Computed values

Cu₂O₁₁Ta₄ [C2/c] was studied in DFT (r2SCAN), where its G equals 47 GPa and its modulus of elasticity in tension equals 130 GPa.

Within DFT (r2SCAN), MgN₄Ti₃ [I4/mmm] is found to have a G of 206 GPa and a modulus of elasticity in tension of 492 GPa.

C₂Hf₃N₂Sr [R3̄m] was studied in DFT (r2SCAN), where its G equals 154 GPa and its modulus of elasticity in tension equals 368 GPa.

Cu₂Er₂In [P4/mbm] was studied in DFT (r2SCAN), where its G equals 34 GPa and its modulus of elasticity in tension equals 90 GPa.

Al₇N₈Y [Cm] was studied in DFT (r2SCAN), where its G equals 93 GPa and its modulus of elasticity in tension equals 240 GPa.

Within DFT (r2SCAN), AgI₂Na [R3̄m] is found to have a G of 9 GPa and a modulus of elasticity in tension of 25 GPa.

Ge₂I₂Te [R3̄m] was studied in DFT (r2SCAN), where its G equals 10 GPa and its modulus of elasticity in tension equals 26 GPa.

Within DFT (r2SCAN), Ba₂Ge₂Na [P4/mbm] is found to have a G of 15 GPa and a modulus of elasticity in tension of 37 GPa.

Within DFT (r2SCAN), Al₂CTe [P4₁2₁2] is found to have a G of 42.5 GPa and a modulus of elasticity in tension of 110 GPa.

Within DFT (r2SCAN), Zr4Al2C5 [P-3m1] is found to have a G of 146 GPa and a modulus of elasticity in tension of 352 GPa.

Within r2SCAN+rVV10, Bi2Ti2O7 [Fd-3m] is found to have a G of 83 GPa and a modulus of elasticity in tension of 219 GPa.

Within DFT (r2SCAN), Ca2LuO2N [I4/mmm] is found to have a G of 102 GPa and a modulus of elasticity in tension of 245 GPa.

Within DFT (r2SCAN), Al₂Ga₂OsRu [P4/mmm] is found to have a G of 135 GPa and a modulus of elasticity in tension of 329 GPa.

Within DFT (r2SCAN), CoGa₈Zr₂ [P4/mmm] is found to have a G of 52 GPa and a modulus of elasticity in tension of 136 GPa.

Within DFT (r2SCAN), Al₅Ga₅OsRu₄ [I4] is found to have a G of 131 GPa and a modulus of elasticity in tension of 318 GPa.

Al₄Ge₃Ru₈Si₆ [C2/c] was studied in DFT (r2SCAN), where its G equals 113 GPa and its modulus of elasticity in tension equals 284 GPa.

Within r2SCAN+D4, O₆TeZr₂ [P2₁/c] is found to have a G of 51 GPa and a modulus of elasticity in tension of 131 GPa.

B₄MgY [Cmmm] was studied in DFT (r2SCAN), where its G equals 152 GPa and its modulus of elasticity in tension equals 346 GPa.

Within DFT (r2SCAN), TiTaTc2 [Fm-3m] is found to have a G of 106 GPa and a modulus of elasticity in tension of 279 GPa.

Within DFT (r2SCAN), B₂Ta₅W₄ [P4/mbm] is found to have a G of 117 GPa and a modulus of elasticity in tension of 306 GPa.

B₂Co₂Er [I4/mmm] was studied in DFT (r2SCAN), where its G equals 121 GPa and its modulus of elasticity in tension equals 289 GPa.

HfMg₄N₄ [P3̄m1] was studied in DFT (r2SCAN), where its G equals 51 GPa and its modulus of elasticity in tension equals 135 GPa.

Within r2SCAN+rVV10, LiPtS₃Sb [P2₁2₁2₁] is found to have a G of 17 GPa and a modulus of elasticity in tension of 44 GPa.

Within r2SCAN+rVV10, LiBaYSe3 [Cmcm] is found to have a G of 27 GPa and a modulus of elasticity in tension of 68 GPa.

Ge₅Nb₁₉ [Pmmm] was studied in DFT (r2SCAN), where its G equals 70 GPa and its modulus of elasticity in tension equals 186 GPa.

Ag4Mn3O8 [P41212] was studied in r2SCAN+U, where its G equals 43 GPa and its modulus of elasticity in tension equals 116 GPa.

Li2Ca2GaAlN4 [P21] was studied in r2SCAN+rVV10, where its G equals 97 GPa and its modulus of elasticity in tension equals 228 GPa.

As₂CaY [R3̄m] was studied in DFT (r2SCAN), where its G equals 23 GPa and its modulus of elasticity in tension equals 61 GPa.

Within r2SCAN+rVV10, Nd₂SrTe₄ [P2/m] is found to have a G of 21 GPa and a modulus of elasticity in tension of 51 GPa.

Within DFT (r2SCAN), MoNb₂Tc₂ [P4mm] is found to have a G of 122 GPa and a modulus of elasticity in tension of 315 GPa.

Within r2SCAN+U, sodium ferrate [Cmcm] is found to have a G of 20 GPa and a modulus of elasticity in tension of 52 GPa.